Computed values

1. boron nitride in F-43m, no. 216, Na incorporated on the B sublattice (NaB), charge -2: HSE06 nearest-neighbor Na–N distance (4 N atoms) 1.87 Å, spring constant along the Na–N axis for each of the 4 nearest N atoms 19.7 eV/Å²
2. a-GaZnO (Ga:Zn = 5:1), Ga atom (neighbours O at 1.87 and 1.87 Å; H at 1.68 Å; nearest metal Ga at 2.93 Å; 1.6 Å from the defect) with the most spin in its sphere at an O vacancy holding one H (charge 0; as H on metal; the missing O was bonded to 3 Ga; nearest metals Ga at 1.6 Å, Ga at 1.8 Å, Ga at 2.3 Å, Ga at 3.4 Å and Ga at 3.5 Å): LAK on r2SCAN geometries (remark: not checked against measurements; a learned potential made the glass; the isotropic part lacks core polarization; this form is never the stable one in HSE06) isotropic hyperfine coupling a_iso of gallium-69 4171 MHz, smallest-magnitude principal component of the ⁶⁹Ga HFC tensor 4080 MHz, intermediate-magnitude principal value of the ⁶⁹Ga hyperfine tensor 4085 MHz, largest-magnitude principal value of the ⁶⁹Ga hyperfine tensor 4347 MHz
3. gaseous SnH2(CO), name: carbonyldihydridotin: ωB97M-V//ωB97X-D3(BJ) ΔE_relax (cation, neutral geometry → cation geometry) -0.47 eV
4. surface reaction cyclo[CCCH2CHCHCHCHCH](ads) → cyclo[CCCH2CCHCHCHCH](ads) + H(ads) on IrAl(110) with mixed Al/Ir termination: harmonic transition-state theory on optB88-vdW//rev-vdW-DF2 (remark: the same calculation in rev-vdW-DF2 missed its lab check on barriers) base-10 logarithm of the forward reaction rate constant in s⁻¹ at 200 °C -1.6, base-10 logarithm of the forward reaction rate constant in s⁻¹ at 300 °C 1.0, base-10 logarithm of the forward reaction rate constant in s⁻¹ at 400 °C 2.8, log10 of the reverse reaction rate per site in s⁻¹ at unit coverages and 300 °C 5.9
5. AlN in P63mc, slip by 1/3[-12-10] on (10-10), between atomic planes 0.90 Å apart, between its closer planes: PBEsol on r2SCAN geometries (remark: not checked against measurements) unstable stacking energy, atoms relaxed laterally as well as along the fault normal 3684 mJ/m²
6. Ru2Al3 in I4/mmm, no. 139, Os2Al3-type structure, in tension along [001], other stresses relaxed: r2SCAN interatomic distance of the most elongated Ru-Al neighbor pair at 0% strain in tension 2.854 Å, interatomic distance of the most elongated Ru-Al neighbor pair at 1% strain in tension 2.897 Å, interatomic distance of the most elongated Ru-Al neighbor pair at 2.5% strain in tension 2.963 Å, interatomic distance of the most elongated Ru-Al neighbor pair at 5% strain in tension 3.081 Å, interatomic distance of the most elongated Ru-Al neighbor pair at 7.5% strain in tension 3.206 Å, interatomic distance of the most elongated Ru-Al neighbor pair at 10% strain in tension 3.335 Å
7. non-crystalline Al2O3 with 7.2 surface OH groups per square nanometer, reaction O-H* + MoO2Cl2 → O-MoO2Cl* + HCl at a full inhibitor layer of phenol (bound by phenol + OH* → C6H5O* + H2O; 3.6 per nm²), less one molecule per cell,, 1.11 nm² cell, gas at 10 Pa: transition-state theory on optB88-vdW//r2SCAN+rVV10 (remark: not checked against measurements; one patch of a glass that a learned potential made; the slab has a lower form; with estimated vibrations) E_a(from adsorbed state, 400 °C) in the Arrhenius rate law 1.05 eV, log10 of the forward rate constant from the adsorbed state (s⁻¹) at 400 °C 5.4, log10(k_rev/s⁻¹) at 400 °C 9.8, Arrhenius activation energy of the gaseous product's desorption step, 400 °C 0.41 eV, common logarithm of k_des in s⁻¹ for the volatile product at 400 °C 12.7, log10 of the reactive sticking probability at 400 °C -3.4
8. CdTe in F-43m, intrinsic stacking fault on (111), under 2% tensile biaxial strain in the plane: LDA on r2SCAN geometries electron potential energy discontinuity at the fault, positive if higher on the cation-face side 0.019 eV
9. film of ZrO2 on SiO2-covered Si(001), mean line of the regular Si atoms inside the amorphous SiO2 on the channel's lower face in a stack: r2SCAN ΔSCF on HSE06 geometries (remark: one small model of the interface; the frozen core made Si's shifts 12% too large in test molecules; includes this model's interface dipole) Si 2p binding energy shift relative to the average inside the Si layer 3.99 eV
10. the reaction CH3CH2CH3* → CH3CHCH3* + H* on Si/Ti-terminated C54-TiSi2(131) (axes a < b < c): r2SCAN+rVV10//rev-vdW-DF2 (remark: the same calculation in rev-vdW-DF2 missed its lab check) forward barrier E_a,fwd, referenced to the adsorbed reactant 0.95 eV, apparent activation energy relative to the gas-phase reactant 0.20 eV
11. amorphous InGaZnO_x (In/Ga/Zn molar ratio 4/2/3), O atom (bonded to 4 In; 2.99 Å from the defect) at an O vacancy (charge 0; the missing O was bonded to 3 In and 1 Zn; nearest metals In at 1.8 Å, Zn at 1.8 Å, In at 2.5 Å, In at 3.1 Å and Zn at 3.6 Å): HSE06 on r2SCAN geometries (remark: such values missed their lab check; a learned potential made the glass) NQCC C_Q for ¹⁷O -3.31 MHz
12. gaseous IrCp, name: (cyclopentadienyl)iridium: B2GP-PLYP-D3(BJ)//ωB97X-D3(BJ) (remark: not checked against measurements) IE_v 6.50 eV, adiabatic ionization energy 6.35 eV, VEA 1.05 eV, EA (adiabatic) 1.13 eV, E(neutral) − E(anion) at the anion's equilibrium geometry 1.25 eV